Computed values

formula, system, theory, remark, lowest helium-ion bombardment energy capable of producing the threshold recoil [eV], lowest neon-ion bombardment energy capable of producing the threshold recoil [eV], lowest argon-ion bombardment energy capable of producing the threshold recoil [eV], lowest krypton-ion bombardment energy capable of producing the threshold recoil [eV], lowest xenon-ion bombardment energy capable of producing the threshold recoil [eV], minimum electron kinetic energy needed to reach the recoil threshold [keV]
"Si(111), with one H on each top Si atom, then modified (added HCl: 2.6 per nm²)", "recoil ejection of H from the surface, kick along the outward normal to the H atom, which has 1 H-Si bond to the surface and lies 0.70 Å below the highest atom, 1.15 nm² cell at 0 K", r2SCAN molecular dynamics, "this method missed its lab check on differences between elements' cohesive energies; from the kinematics of one elastic head-on hit from behind, so not a sputtering threshold", 5.72, 20.3, 38.3, 78.3, 122, 1.69